Computed values

Within r2SCAN+rVV10, a bilayer of GaSe-type GaInS2 (S-Ga-In-S from the bottom) on HfSe2 sliding from AbC AbbA to AbC BccB stacking (stacking listed bottom to top, anions in uppercase, layers strained to a common in-plane lattice constant) (remark: not checked against measurements; the shear stress is rough) is found to have a peak interlayer shear stress (out of AbC AbbA stacking) of 394 MPa.

Within DFT (LDA), a bilayer of ZrSSe (S-Zr-Se from the bottom) on PtSe2 sliding from AbC AbC to AbC BcA stacking (sites lettered from the bottom, anions in capitals, strained to a common lattice) (remark: not checked against measurements) is found to have a max. interlayer shear stress τ_max leaving AbC AbC stacking order of 712 MPa.